Calculations on an O vacancy with 2 N in place of 2 O beside it near the interface of amorphous HfO2 on amorphous In2O3 (1.3 Å into the amorphous In2O3 from interface 1) with r2SCAN (remark: one site in one model; the glass itself may hold the carrier; a nearby site is lower; a lower state of another sort isn't counted; the same calculation in HSE06 missed its lab check) yield a defect level (+4/+2) above E_V of a-In2O3 of 0.22 eV.